Simulation summary

GFN1-xTB (tight binding) gives ordered Sn₀.₁₂₅Ge₀.₁₂₅Si₀.₇₅ [Pm, no. 6] (+1.5% shear strain between [100] and [001]) (remark: without LO-TO splitting) a highest Γ-point phonon frequency of 469 1/cm.

r²SCAN gives Na3H2F [Immm] (remark: without LO-TO splitting) a highest Γ-point phonon frequency of 867 1/cm.